1. Rh2P contact on GaAs (001): r²SCAN with HSE06 band edges (remark: this method failed its lab check) Schottky barrier to the conduction band 0.55 eV, Schottky barrier to the valence band 0.68 eV
2. Sc3Si5 contact on diamond (110): r²SCAN with HSE06 band edges (remark: this method failed its lab check) Schottky barrier to the conduction band 4.27 eV, Schottky barrier to the valence band 1.02 eV
3. DyTaO4/4H-SiC interface: r²SCAN with hybrid band edges (remark: a learned potential made the glass; this method failed a lab check: barrier for electrons; 4f levels left out) ΔEc (insulator relative to the semiconductor) 0.363 eV
4. Ni2In3 contact on GaN (000-1): r²SCAN with HSE06 band edges (remark: this method failed its lab check) Schottky barrier to the conduction band 1.56 eV, Schottky barrier to the valence band 1.59 eV